r2SCAN+U+rVV10 run on W2O3F6 (C2) finished: ρ_calc = 6.26 g/cc, energy relative to competing phases = 4 meV atom⁻¹
DFT (r2SCAN) run on monoclinic Cu1 Mg3 O4 (C2/m) finished: ρ_calc = 4.41 g/cc, energy relative to competing phases = 51 meV atom⁻¹, E_coh = 4.92 eV/atom
r2SCAN+rVV10 run on monoclinic Mn1 O2 Rb1 (C2/m) finished: ρ_calc = 5.11 g/cc, E_coh = 4.41 eV/atom
DFT (PBE) run on rhombohedral Cs1 F3 Zn1 (R-3m) finished: ρ_calc = 4.83 g/cc, energy relative to competing phases = -3 meV atom⁻¹, E_coh = 3.57 eV/atom
DFT (PBE) run on monoclinic Ce2 Ge4 Ti3 (P2_1/c) finished: ρ_calc = 6.80 g/cc, energy relative to competing phases = -27 meV atom⁻¹, E_coh = 5.13 eV/atom, D(E_F) = 1.31 per eV per atom
r2SCAN+U+rVV10 run on trigonal I2 Mn1 (P-3m1) finished: ρ_calc = 5.04 g/cc, energy relative to competing phases = -377 meV atom⁻¹ [experiment: density 5.01 g/cm³ (CdI2 type, from X-ray lattice parameters, X-ray diffraction)]
DFT (r2SCAN) run on monoclinic K1 Ni1 O4 Sb1 (Cm) finished: ρ_calc = 4.67 g/cc, energy relative to competing phases = 37 meV atom⁻¹, E_coh = 4.35 eV/atom
DFT (r2SCAN) run on Ba4Co2Fe2O11 (R-3m) finished: ρ_calc = 5.86 g/cc, energy relative to competing phases = 10 meV atom⁻¹, E_coh = 5.23 eV/atom
DFT (r2SCAN) run on rhombohedral O6 Pb1 Sr1 Ti2 (R3m) finished: ρ_calc = 6.60 g/cc, E_coh = 6.09 eV/atom
r2SCAN+rVV10 run on triclinic Br1 H2 O2 Sc1 (P-1) finished: ρ_calc = 3.56 g/cc, energy relative to competing phases = -5 meV atom⁻¹, E_coh = 4.78 eV/atom
DFT (r2SCAN) run on hexagonal Mg2 Pt3 Sr1 (P6/mmm) finished: ρ_calc = 10.29 g/cc, energy relative to competing phases = 77 meV atom⁻¹, E_coh = 4.54 eV/atom, D(E_F) = 0.41 per eV per atom
DFT (r2SCAN) run on orthorhombic Co1 Mn1 Na2 O4 (Imma) finished: ρ_calc = 4.63 g/cc, E_coh = 4.46 eV/atom
r2SCAN+rVV10 run on monoclinic Cl1 F5 Pb1 Sn2 (Cm) finished: ρ_calc = 5.91 g/cc, energy relative to competing phases = 17 meV atom⁻¹, E_coh = 4.06 eV/atom
r2SCAN+rVV10 run on K5AgAs2 (P63/mmc) finished: ρ_calc = 2.77 g/cc, energy relative to competing phases = 7 meV atom⁻¹, E_coh = 2.21 eV/atom
r2SCAN+rVV10 run on monoclinic Al1 Mg2 Na1 S4 (Cm) finished: ρ_calc = 2.70 g/cc, energy relative to competing phases = 61 meV atom⁻¹, E_coh = 4.10 eV/atom
DFT (r2SCAN) run on tetragonal Ir2 Ni1 Re2 (I4/mmm) finished: ρ_calc = 19.62 g/cc, energy relative to competing phases = 171 meV atom⁻¹, E_coh = 6.88 eV/atom, D(E_F) = 0.70 per eV per atom
DFT (PBE) run on hexagonal C3 Cr1 V2 (P6_3/mmc) finished: ρ_calc = 5.93 g/cc, energy relative to competing phases = 99 meV atom⁻¹, E_coh = 6.69 eV/atom, D(E_F) = 0.28 per eV per atom
DFT (PBE) run on orthorhombic Cl6 Ti1 V1 (Pnn2) finished: ρ_calc = 2.63 g/cc, energy relative to competing phases = 34 meV atom⁻¹, E_coh = 3.87 eV/atom
DFT (r2SCAN) run on tetragonal Ba1 Ge2 Ni2 (I4/mmm) finished: ρ_calc = 6.54 g/cc, energy relative to competing phases = 32 meV atom⁻¹, E_coh = 4.31 eV/atom, D(E_F) = 0.52 per eV per atom
r2SCAN+rVV10 run on triclinic Cl1 I3 Th1 (P-1) finished: ρ_calc = 5.91 g/cc, energy relative to competing phases = 17 meV atom⁻¹, E_coh = 4.09 eV/atom
r2SCAN+rVV10 run on Ag2BiTeI3 (Pm) finished: ρ_calc = 6.36 g/cc, energy relative to competing phases = 31 meV atom⁻¹, E_coh = 2.55 eV/atom
DFT (r2SCAN) run on cubic Bi1 Pd3 (Pm-3m) finished: ρ_calc = 12.70 g/cc, energy relative to competing phases = 32 meV atom⁻¹, E_coh = 3.85 eV/atom, D(E_F) = 0.98 per eV per atom
DFT (r2SCAN) run on PdCu4 (I4/m) finished: ρ_calc = 9.82 g/cc, energy relative to competing phases = 11 meV atom⁻¹, E_coh = 4.00 eV/atom, D(E_F) = 0.30 per eV per atom
r2SCAN+rVV10 run on LiI (P63/mmc) finished: ρ_calc = 4.21 g/cc, energy relative to competing phases = -936 meV atom⁻¹, E_coh = 2.90 eV/atom [experiment: LiI (Fm-3m): density 4.06 g/cm³ (activated scintillator), cohesive energy 130 kcal/mol (heat of vaporization)]